Simulation summary

## the aqueous oxidation of the Ge-H bond of Ge(SiH3)F2-H (a cluster model of SiGe) by peracetic acid, 3 further explicit waters, etchant at 1 mol/L, an alternative to the lowest path found, multistep oxidation
LC-ωPBE-D3(BJ)/SMD//B3LYP-D4 results
remark: this method missed its lab check; rough, as a constrained structure stands in for a saddle; ωB97M-V's barriers for Ge and SiGe are far above those from measured etch rates
Gibbs free energy barrier at 25 °C (largest rise from the reactants or any preceding minimum): 160.4 kJ/mol

## Si(OSiH₃)₂(CH₃)-OSiH₃ + H2O reaction (aqueous, NH₃-assisted, Si-O cleavage, low-k OSG cluster model), 3 additional explicit H₂O, etchant at 1 mol L⁻¹, associative reaction path
ωB97M-V/C-PCM//B3LYP-D4 results
remark: this method missed its lab check
Gibbs free energy barrier at 25 °C (largest rise from the reactants or any preceding minimum): 80.5 kJ/mol
base-10 logarithm of the per-bond Eyring rate in s⁻¹ at 25 °C and an etchant concentration of 1 mol L⁻¹: -1.3

## hydrolytic cleavage of the gallium–phosphorus bond of the GaP model compound Ga(OH)₂(H₂O)-PH₂ by H2O in an aqueous medium, microsolvated by 2 additional waters, hydrolysis in pure water
LC-ωPBE-D3(BJ)/SMD//B3LYP-D4 results
remark: this method missed its lab check; the metal has fewer neighbors than in many solids, so may react far more easily than its film; the metal may hold too few waters; ωB97M-V's barriers on metals are below measured ones
Gibbs free energy barrier at 25 °C (largest rise from the reactants or any preceding minimum): 56.0 kJ/mol
lg(k/s⁻¹) per bond from Eyring theory in pure H2O at 25 °C: 3.0

## aqueous-phase H₂O₂ oxidation of the SiH(SiH₃)F-SiH₃ cluster model of Si at its Si-Si bond, with 3 extra water molecules treated explicitly, 1 mol L⁻¹ etchant, oxidation via a multistep mechanism
PBE0-D3(BJ)/SMD//B3LYP-D4 results
remark: this method missed its lab check
Gibbs free energy barrier at 25 °C (largest rise from the reactants or any preceding minimum): 63.1 kJ/mol
base-10 logarithm of the per-bond Eyring rate in s⁻¹ at 25 °C and an etchant concentration of 1 mol L⁻¹: 1.7

## H₃PO₄-assisted hydrolysis of the Si–Si bond in the silicon cluster model SiH(SiH₃)(OH)-SiH₃ in aqueous solution, 1 M etchant, 3 more waters treated explicitly, direct channel with no intermediate adduct, distinct from the lowest-lying path found
PBE0-D3(BJ)/SMD//B3LYP-D4 results
remark: this method missed its lab check
Gibbs free energy barrier at 25 °C (largest rise from the reactants or any preceding minimum): 108.6 kJ/mol

## the aqueous cleavage of the Si-O bond of SiF3-OSi(OSiH3)3 (a cluster model of SiO2) by OH⁻, 3 further explicit waters, etchant at 1 mol/L, associative path
ωB97M-V/C-PCM//B3LYP-D4 results
remark: this method missed its lab check
Gibbs free energy barrier at 25 °C (largest rise from the reactants or any preceding minimum): 75.4 kJ/mol
base-10 logarithm of the per-bond Eyring rate in s⁻¹ at 25 °C and an etchant concentration of 1 mol L⁻¹: -0.4

## Si–N bond-breaking reaction between OH⁻ and Si(OH)₂-NH in the Si3N4 model ring Si(OH)₂NH(SiH₂NH)₂ under aqueous conditions, 3 additional explicit H₂O, etchant at 1 mol L⁻¹, alternative pathway (associative) rather than the lowest found
r²SCAN-D4/SMD//B3LYP-D4 results
remark: this method missed its lab check; ωB97M-V's Si-N barriers are far below those from measured etch rates
Gibbs free energy barrier at 25 °C (largest rise from the reactants or any preceding minimum): 49.4 kJ/mol

## reaction of HF₂⁻(aq) with the low-k SiOCH model cluster Si(OH)₂F-CH₃ that cleaves the Si–C bond, extra explicit H2O: 3, etchant: 1 mol/L, pathway: direct, no adduct
ωB97M-V/C-PCM//B3LYP-D4 results
remark: this method missed its lab check
Gibbs free energy barrier at 25 °C (largest rise from the reactants or any preceding minimum): 149.3 kJ/mol
base-10 logarithm of the per-bond Eyring rate in s⁻¹ at 25 °C and an etchant concentration of 1 mol L⁻¹: -13.4

## splitting of the silicon model compound SiHF₂-SiH₃ at the Si-Si bond by the HF₂⁻ anion in water, 3 additional explicit H₂O, etchant at 1 mol L⁻¹, associative reaction path
ωB97M-V/SMD//B3LYP-D4 results
remark: this method missed its lab check
Gibbs free energy barrier at 25 °C (largest rise from the reactants or any preceding minimum): 62.2 kJ/mol
base-10 logarithm of the per-bond Eyring rate in s⁻¹ at 25 °C and an etchant concentration of 1 mol L⁻¹: 1.9
Eyring log(k_2/M⁻¹ s⁻¹) per bond at 25 °C and infinite dilution: 3.3

## the aqueous cleavage of the Ge-Si bond of Ge(OSiH3)2(SiH3)-SiH3 (a cluster model of SiGe under its native oxide) by OH⁻, 3 further explicit waters, etchant at 1 mol/L, associative path
ωB97M-V/C-PCM//B3LYP-D4 results
remark: this method missed its lab check; rough, as its top isn't a saddle; ωB97M-V's barriers for Ge and SiGe are far above those from measured etch rates
Gibbs free energy barrier at 25 °C (largest rise from the reactants or any preceding minimum): 74.1 kJ/mol
base-10 logarithm of the per-bond Eyring rate in s⁻¹ at 25 °C and an etchant concentration of 1 mol L⁻¹: -0.2

## reaction GeH₂(SiH₃)-SiH₃ + HF + CH3COOH (aq, Ge-Si cleavage, SiGe cluster model), extra explicit H2O: 3, etchant: 1 mol/L, preassociated, pathway: direct, no adduct
ωB97M-V/SMD//B3LYP-D4 results
remark: this method missed its lab check; ωB97M-V's barriers for Ge and SiGe are far above those from measured etch rates
Gibbs free energy barrier at 25 °C (largest rise from the reactants or any preceding minimum): 167.1 kJ/mol
log10 of the Eyring rate constant per bond (s⁻¹) at 25 °C and 1 M preassociated etchant: -16.5

## the aqueous oxidation of the Si-Si bond of Si(SiH3)(OH)2-SiH3 (a cluster model of silicon) by H2O2 with F⁻, 3 further explicit waters, etchant at 1 mol/L, its parts already together, multistep oxidation
LC-ωPBE-D3(BJ)/SMD//B3LYP-D4 results
remark: this method missed its lab check
Gibbs free energy barrier at 25 °C (largest rise from the reactants or any preceding minimum): 79.1 kJ/mol
log10 of the Eyring rate constant per bond (s⁻¹) at 25 °C and 1 M preassociated etchant: -1.1

## Ge–Si scission by OH⁻(aq) in SiGe underneath its native oxide (cluster model: Ge(OSiH₃)₃-SiH₃), 3 additional explicit H₂O, etchant at 1 mol L⁻¹, associative reaction path
ωB97M-V/C-PCM//B3LYP-D4 results
remark: this method missed its lab check; ωB97M-V's barriers for Ge and SiGe are far above those from measured etch rates
Gibbs free energy barrier at 25 °C (largest rise from the reactants or any preceding minimum): 101.6 kJ/mol
base-10 logarithm of the per-bond Eyring rate in s⁻¹ at 25 °C and an etchant concentration of 1 mol L⁻¹: -5.0

## aqueous cleavage of the Ti-N bond of Ti(OH)3-NHTi(OH)3 (a cluster model of the oxidised surface of a nitride of Ti) by acetic acid, 3 additional explicit H₂O, etchant at 1 mol L⁻¹, path starting with binding of the new group at the metal center
ωB97M-V/C-PCM//B3LYP-D4 results
remark: this method missed its lab check; a lower path may exist; the metal has fewer neighbors than in many solids, so may react far more easily than its film; the metal may hold too few waters; ωB97M-V's barriers on metals are below measured ones; forms with a further bridge, which can be much lower, were left out
Gibbs free energy barrier at 25 °C (largest rise from the reactants or any preceding minimum): 16.7 kJ/mol
base-10 logarithm of the per-bond Eyring rate in s⁻¹ at 25 °C and an etchant concentration of 1 mol L⁻¹: 9.9

## the aqueous cleavage of the Si-O bond of Si(OH)3-OAs(OH)2 (a cluster model of arsenic-doped oxide) by OH⁻, 3 further explicit waters, etchant at 1 mol/L, associative path
ωB97M-V/SMD//B3LYP-D4 results
remark: this method missed its lab check
Gibbs free energy barrier at 25 °C (largest rise from the reactants or any preceding minimum): 40.8 kJ/mol
base-10 logarithm of the per-bond Eyring rate in s⁻¹ at 25 °C and an etchant concentration of 1 mol L⁻¹: 5.7
Eyring log(k_2/M⁻¹ s⁻¹) per bond at 25 °C and infinite dilution: 8.3

## acid hydrolysis of the Si–N bond in the SiCN cluster model Si(NH₂)₃-NHSi(CH₃)₃ by aqueous H₃O⁺, 3 additional explicit H₂O, etchant at 1 mol L⁻¹, associative reaction path
LC-ωPBE-D3(BJ)/SMD//B3LYP-D4 results
remark: this method missed its lab check; probably overstates the barrier, as another protonated group would leave first; ωB97M-V's Si-N barriers are far below those from measured etch rates
Gibbs free energy barrier at 25 °C (largest rise from the reactants or any preceding minimum): 54.0 kJ/mol
base-10 logarithm of the per-bond Eyring rate in s⁻¹ at 25 °C and an etchant concentration of 1 mol L⁻¹: 3.3

## aqueous cleavage of the Si-C bond of Si(OH)3-CH2SiH3 (a cluster model of SiC or SiCO) by two HF, 3 further explicit waters, etchant at 1 mol/L, its parts already together, an alternative to the lowest path found, dissociative path
LC-ωPBE-D3(BJ)/SMD//B3LYP-D4 results
remark: this method missed its lab check; rough, as a constrained structure stands in for a saddle
Gibbs free energy barrier at 25 °C (largest rise from the reactants or any preceding minimum): 165.3 kJ/mol

## aq. H₂O₂ oxidation of SiH₂(OH)-GeH₃ (Si-Ge bond, SiGe cluster model), with 3 extra water molecules treated explicitly, 1 mol L⁻¹ etchant, oxidation via a multistep mechanism
LC-ωPBE-D3(BJ)/SMD//B3LYP-D4 results
remark: this method missed its lab check; ωB97M-V's barriers for Ge and SiGe are far above those from measured etch rates
Gibbs free energy barrier at 25 °C (largest rise from the reactants or any preceding minimum): 108.4 kJ/mol
base-10 logarithm of the per-bond Eyring rate in s⁻¹ at 25 °C and an etchant concentration of 1 mol L⁻¹: -6.2

## H₃PO₄-mediated Zr–O bond scission in the ZrO₂ model cluster ZrF₃-OZr(OH)₃ in water, 3 additional explicit H₂O, etchant at 1 mol L⁻¹, path starting with binding of the new group at the metal center
ωB97M-V/SMD//B3LYP-D4 results
remark: this method missed its lab check; the metal has fewer neighbors than in many solids, so may react far more easily than its film; the metal may hold too few waters; ωB97M-V's barriers on metals are below measured ones; forms with a further bridge, which can be much lower, were left out
Gibbs free energy barrier at 25 °C (largest rise from the reactants or any preceding minimum): 63.0 kJ/mol
base-10 logarithm of the per-bond Eyring rate in s⁻¹ at 25 °C and an etchant concentration of 1 mol L⁻¹: 1.8

## aq. HO₂⁻ oxidation of Si(SiH₃)F₂-SiH₃ (Si-Si bond, Si cluster model), with 3 extra water molecules treated explicitly, 1 mol L⁻¹ etchant, oxidation via a multistep mechanism
PBE0-D3(BJ)/SMD//B3LYP-D4 results
remark: this method missed its lab check
Gibbs free energy barrier at 25 °C (largest rise from the reactants or any preceding minimum): 27.8 kJ/mol
base-10 logarithm of the per-bond Eyring rate in s⁻¹ at 25 °C and an etchant concentration of 1 mol L⁻¹: 7.9

## aqueous cleavage of the Sn-O bond of Sn(CH3)(OH)2-OSn(OH)2CH3 (a cluster model of a tin-oxo resist) by HF with H3O⁺, reactants plus 3 explicit H2O, preformed etchant complex conc. 1 M, incoming group attaches to the metal first
ωB97M-V/C-PCM//B3LYP-D4 results
remark: this method missed its lab check; the metal has fewer neighbors than in many solids, so may react far more easily than its film; the metal may hold too few waters; ωB97M-V's barriers on metals are below measured ones; forms with a further bridge, which can be much lower, were left out
Gibbs free energy barrier at 25 °C (largest rise from the reactants or any preceding minimum): 52.3 kJ/mol
log10 of the Eyring rate constant per bond (s⁻¹) at 25 °C and 1 M preassociated etchant: 3.6

## aq. HO₂⁻ oxidation of SiH₂(OH)-SiH₂OH (Si-Si bond, Si cluster model), with 3 extra water molecules treated explicitly, 1 mol L⁻¹ etchant, oxidation via a multistep mechanism
PBE0-D3(BJ)/SMD//B3LYP-D4 results
remark: this method missed its lab check
Gibbs free energy barrier at 25 °C (largest rise from the reactants or any preceding minimum): 34.3 kJ/mol
base-10 logarithm of the per-bond Eyring rate in s⁻¹ at 25 °C and an etchant concentration of 1 mol L⁻¹: 6.8

## HF₂⁻-induced splitting of Ge(SiH₃)(OH)₂-SiH₃ (SiGe model cluster) at its Ge–Si bond under aqueous conditions, extra explicit H2O: 4, etchant: 1 mol/L, pathway: direct, no adduct
PBE0-D3(BJ)/SMD//B3LYP-D4 results
remark: this method missed its lab check; ωB97M-V's barriers for Ge and SiGe are far above those from measured etch rates
Gibbs free energy barrier at 25 °C (largest rise from the reactants or any preceding minimum): 130.1 kJ/mol
base-10 logarithm of the per-bond Eyring rate in s⁻¹ at 25 °C and an etchant concentration of 1 mol L⁻¹: -10.0

## the aqueous cleavage of the Si-O bond of Si(OSiH3)2F-OSiH3 (a cluster model of SiO2) by H3PO4, 3 further explicit waters, etchant at 1 mol/L, associative path
ωB97M-V/SMD//B3LYP-D4 results
remark: this method missed its lab check
Gibbs free energy barrier at 25 °C (largest rise from the reactants or any preceding minimum): 57.1 kJ/mol
base-10 logarithm of the per-bond Eyring rate in s⁻¹ at 25 °C and an etchant concentration of 1 mol L⁻¹: 2.8
Eyring log(k_2/M⁻¹ s⁻¹) per bond at 25 °C and infinite dilution: 2.8

## aqueous cleavage of the Si-N bond of Si(OH)-NH at a corner of the cage Si4(NH)6, whose other corners bear H (a cluster model of silicon nitride) by acid hydrolysis with H3O⁺, 3 additional explicit H₂O, etchant at 1 mol L⁻¹, associative reaction path
ωB97M-V/SMD//B3LYP-D4 results
remark: this method missed its lab check; ωB97M-V's Si-N barriers are far below those from measured etch rates
Gibbs free energy barrier at 25 °C (largest rise from the reactants or any preceding minimum): 19.0 kJ/mol
base-10 logarithm of the per-bond Eyring rate in s⁻¹ at 25 °C and an etchant concentration of 1 mol L⁻¹: 9.5

## the aqueous cleavage of the Si-Si bond of SiHF2-SiH3 (a cluster model of silicon) by OH⁻, 3 further explicit waters, etchant at 1 mol/L, an alternative to the lowest path found, associative path
ωB97M-V/SMD//B3LYP-D4 results
remark: this method missed its lab check; rough, as a constrained structure stands in for a saddle
Gibbs free energy barrier at 25 °C (largest rise from the reactants or any preceding minimum): 49.0 kJ/mol

## aqueous reaction in which HF breaks the Ge-Ge bond of the Ge model cluster GeH(OH)₂-GeH₃, 1 M etchant, 3 more waters treated explicitly, direct channel with no intermediate adduct, distinct from the lowest-lying path found
ωB97M-V/C-PCM//B3LYP-D4 results
remark: this method missed its lab check; ωB97M-V's barriers for Ge and SiGe are far above those from measured etch rates
Gibbs free energy barrier at 25 °C (largest rise from the reactants or any preceding minimum): 148.3 kJ/mol

## Si–Si bond cleavage in the silicon cluster model SiH₂(SiH₃)-SiH₃ by HF₂⁻ in the presence of NH₄⁺ in aqueous solution, +3 explicit H2O, [preassociated etchant] = 1 M, direct path, no adduct, not the lowest found
PBE0-D3(BJ)/SMD//B3LYP-D4 results
remark: this method missed its lab check
Gibbs free energy barrier at 25 °C (largest rise from the reactants or any preceding minimum): 111.0 kJ/mol

## Si-O bond scission in Si(OH)₃-OAl(OH)₂(H₂O) (Al silicate cluster model) by aqueous F⁻, 3 additional explicit H₂O, etchant at 1 mol L⁻¹, alternative pathway (associative) rather than the lowest found
LC-ωPBE-D3(BJ)/SMD//B3LYP-D4 results
remark: this method missed its lab check; the metal has fewer neighbors than in many solids, so may react far more easily than its film; the metal may hold too few waters; forms with a further bridge, which can be much lower, were left out
Gibbs free energy barrier at 25 °C (largest rise from the reactants or any preceding minimum): 70.5 kJ/mol

## the aqueous cleavage of the Si-O bond of Si(OH)2-O in the ring Si(OH)2O(Si(OH)2O)2 (a cluster model of strained SiO2) by acid hydrolysis with H3O⁺, 3 further explicit waters, etchant at 1 mol/L, associative path
LC-ωPBE-D3(BJ)/SMD//B3LYP-D4 results
remark: this method missed its lab check; probably too high, as the hydronium must stay beside the bond
Gibbs free energy barrier at 25 °C (largest rise from the reactants or any preceding minimum): 94.5 kJ/mol
base-10 logarithm of the per-bond Eyring rate in s⁻¹ at 25 °C and an etchant concentration of 1 mol L⁻¹: -3.8

## the aqueous cleavage of the Si-H bond of Si(SiH3)(NH2)(OH)-H (a cluster model of silicon with nitrogen) by HF2⁻, 3 further explicit waters, etchant at 1 mol/L, associative path
PBE0-D3(BJ)/SMD//B3LYP-D4 results
remark: this method missed its lab check; probably overstates the barrier, as another protonated group would leave first
Gibbs free energy barrier at 25 °C (largest rise from the reactants or any preceding minimum): 76.7 kJ/mol
base-10 logarithm of the per-bond Eyring rate in s⁻¹ at 25 °C and an etchant concentration of 1 mol L⁻¹: -0.7

## Si-Ge hydrolysis aided by F⁻ (aqueous, SiGe modeled as the cluster SiH₂(GeH₃)-GeH₃), extra explicit H2O: 3, etchant: 1 mol/L, pathway: direct, no adduct
PBE0-D3(BJ)/SMD//B3LYP-D4 results
remark: this method missed its lab check; ωB97M-V's barriers for Ge and SiGe are far above those from measured etch rates
Gibbs free energy barrier at 25 °C (largest rise from the reactants or any preceding minimum): 95.9 kJ/mol
base-10 logarithm of the per-bond Eyring rate in s⁻¹ at 25 °C and an etchant concentration of 1 mol L⁻¹: -4.0